First-principles data

| formula | case | theory | remark | bulk in-plane stress parallel to the 5.14 Å cell axis at the film's strain (negative if compressive) [GPa] | bulk stress σyy at the same strain (y in-plane and perpendicular to the 5.14 Å cell edge, tension positive) [GPa] | magnitude of the in-plane shearing stress parallel to the cell's 5.14 Å side in a bulk crystal under identical strain [GPa] |
|---|---|---|---|---|---|---|
| isolated slab with 6 metal-atom layers built from bulk ferroelectric Pca21 Hf0.5Zr0.5O2 in the (010) orientation | polar c axis, alternating Hf and Zr planes, under +1.5% biaxial strain, clean surfaces | r2SCAN+rVV10 | not checked against measurements | 5.98 | 5.53 | 0.01 |